Cd$_2$SnSiBi$_4$ (space group I$\bar{4}$2m) / r²SCAN+SOC / E$_{form}$ 0.2 eV per atom
Na$_2$MgSbH (space group P4/mmm) / PET-MAD-S 1.6 (machine-learned potential) / E$_{form}$ -0.4 eV per atom
BeHg3Te4 (space group P-43m) / r²SCAN+SOC / E$_{form}$ -0.3 eV per atom
RbLi2H3 (space group Immm) / r²SCAN+D4 / E$_{form}$ -0.4 eV per atom
Sc$_2$PdAl$_6$ (space group P$\bar{3}$m1) / optB88-vdW (remark: doubtful: it includes the strain energy of another functional's geometry) / E$_{form}$ -0.5 eV per atom
LaNi$_3$Zn$_2$ (space group P6/mmm) / GGA-PBEsol / E$_{form}$ -0.3 eV per atom
TaNiB$_4$ (space group Cmmm) / PET-OMat-S (machine-learned potential) / E$_{form}$ -0.3 eV per atom
Ga$_4$Al$_3$NP$_6$ (space group R3m) / r²SCAN+D3(BJ) (remark: doubtful: it includes the strain energy of another functional's geometry) / E$_{form}$ -0.5 eV per atom
LaScCo$_4$Ni$_2$C$_2$ (space group I4/mmm) / PET-OMat-S (machine-learned potential) / E$_{form}$ -0.1 eV per atom
V$_6$MoRh (space group Cmmm) / LDA / E$_{form}$ -0.2 eV per atom
ordered Mg$_{0.375}$Zn$_{0.625}$O (space group P3m1) / r²SCAN+rVV10 / E$_{form}$ -2.1 eV per atom
Al5N2SbP2 (space group Cm) / GGA-PBEsol / E$_{form}$ -0.6 eV per atom
Pb$_2$CdS$_2$Se (space group Cm) / GGA-PBEsol / E$_{form}$ -0.5 eV per atom
La$_2$GaCu$_3$O$_6$ (space group C2/m) / r²SCAN-L (remark: doubtful: it includes the strain energy of another functional's geometry) / E$_{form}$ -2.1 eV per atom
Cs$_2$AgCl (space group Cmcm) / LDA / E$_{form}$ -1.1 eV per atom
HfV$_3$Al$_2$C$_2$ (space group P3m1) / GGA-PBEsol / E$_{form}$ -0.6 eV per atom